| crystal | symmetry | system | theory | result |
|---|---|---|---|---|
| orthorhombic VNiLiO₄ | No. 74 | element: Li | r2SCAN+U | mean binding energy of lithium in the compound 4.78 eV/atom; mean deinsertion voltage from the starting composition to the Li-free host 4.78 V; energy above competing phases after complete Li removal 122 meV atom⁻¹; V_avg for complete Li removal 4.78 V; E_hull after complete Li extraction 122 meV atom⁻¹ |
| rhombohedral Fe₃Li₄F₁₂ | No. 148 | element: Li | r2SCAN+U | mean binding energy of lithium in the compound 5.94 eV/atom; mean deinsertion voltage from the starting composition to the Li-free host 5.94 V; (V_filled − V_empty)/V_empty for Li insertion 0.2 %; energy above competing phases after complete Li removal 66 meV atom⁻¹; gravimetric energy density as a cathode for Li-ion batteries 1504 Wh/kg |
| orthorhombic FeMgLiF₆ | No. 65 | element: Li | r2SCAN+U | mean binding energy of lithium in the compound 7.09 eV/atom; mean deinsertion voltage from the starting composition to the Li-free host 7.09 V; (V_filled − V_empty)/V_empty for Li insertion -0.9 %; energy above competing phases after complete Li removal 91 meV atom⁻¹; V_avg for complete Li removal 7.09 V |
| orthorhombic VCoLiO₄ | No. 74 | element: Li | r²SCAN | mean binding energy of lithium in the compound 3.64 eV/atom; mean deinsertion voltage from the starting composition to the Li-free host 3.64 V; (V_filled − V_empty)/V_empty for Li insertion 25.1 %; energy above competing phases after complete Li removal 56 meV atom⁻¹; V_avg for complete Li removal 3.64 V |
| triclinic Li₃Co₂P₃O₁₁ | No. 1 | element: Li | r2SCAN+U | mean binding energy of lithium in the compound 4.59 eV/atom; mean deinsertion voltage from the starting composition to the Li-free host 4.59 V; (V_filled − V_empty)/V_empty for Li insertion 10.3 %; energy above competing phases after complete Li removal 89 meV atom⁻¹; gravimetric energy density as a cathode for Li-ion batteries 905 Wh/kg |
| orthorhombic LiFeO₅S | No. 62 | element: Li | r2SCAN+U | mean binding energy of lithium in the compound 5.00 eV/atom; mean deinsertion voltage from the starting composition to the Li-free host 5.00 V; (V_filled − V_empty)/V_empty for Li insertion 6.8 %; energy above competing phases after complete Li removal 173 meV atom⁻¹; V_avg for complete Li removal 5.00 V |
| triclinic LiVPO₄F₂ | No. 2 | element: Li | r2SCAN+U | mean binding energy of lithium in the compound 4.50 eV/atom; mean deinsertion voltage from the starting composition to the Li-free host 4.50 V; (V_filled − V_empty)/V_empty for Li insertion 15.0 %; energy above competing phases after complete Li removal 46 meV atom⁻¹; V_avg for complete Li removal 4.50 V |
| LiCaRhCl6 | P-31c | element: Li | r²SCAN | mean binding energy of lithium in the compound 4.55 eV/atom; mean deinsertion voltage from the starting composition to the Li-free host 4.55 V; (V_filled − V_empty)/V_empty for Li insertion 2.7 %; energy above competing phases after complete Li removal 111 meV atom⁻¹; V_avg for complete Li removal 4.55 V |